optB88-vdW//rev-vdW-DF2 gives NH2 adsorbed on a (110) molybdenum surface already carrying 2.3 acetylacetonate groups per square nanometer (1.75 nm² cell, acac: acetylacetonate) (remark: the same calculation in rev-vdW-DF2 missed its lab check on clean surfaces; the layer rearranges into a lower form than its reference; the clean surface's cell may differ in width) a change in E_ads with respect to the pristine surface (positive = less strongly bound) of 0.18 eV. HSE06 on r2SCAN geometries predicts that an O atom (bonded to 2 In and 2 Ga; to 1 In and 2 Ga without the defect; 3.63 Å from the defect) at interstitial H (charge -1; as a hydroxyl; nearest metals In at 2.3 Å, Ga at 2.5 Å, Ga at 2.6 Å, Ga at 2.7 Å and Zn at 3.0 Å) in amorphous In-Ga-Zn-O (In:Ga:Zn = 2:3:1) (remark: such values missed their lab check; a learned potential made the glass; metals trap two of the electrons, and in HSE06 such forms are almost never as stable as charge +1; includes a lasting rearrangement of the glass) has a ¹⁷O C_Q of 2.90 MHz.